DFT results

Within r2SCAN + one-dimensional multiphonon theory with HSE06 coupling, In on Si's site next to interstitial Ni in diamond cubic Si [Fd-3m] (net spin 0 μB at charge +1 and 1 μB at charge 0) (remark: such values missed their lab check badly, and real capture can be far faster) is found to have a direct multiphonon hole capture cross-section at 300 K, charge state 0 of 9.8e-15 cm². The O_N-S_N complex in wurtzite GaN (net spin 1 μB at charge +1 and 0 μB at charge 0) was studied in HSE06 + one-dimensional multiphonon theory (remark: one charge is never the lowest (negative U); the pair isn't bound at some charges; one vibration describes it poorly; other routes probably dominate; such values missed their lab check badly, and real capture can be far faster), where its electron capture cross section by direct multiphonon emission at 300 K for the defect in charge state +1 equals 3.2e-15 cm², its electron capture cross section by direct multiphonon emission at 150 K for the defect in charge state +1 equals 3.8e-17 cm², its electron capture cross section by direct multiphonon emission at 450 K for the defect in charge state +1 equals 1.5e-14 cm², its Cn (300 K, direct multiphonon capture, defect charge q = +1 before capture) equals 8.4e-08 cm³/s and its local Arrhenius activation energy of the electron-capture cross-section σn at about 300 K, trap charge +1 before capture equals 0.12 eV.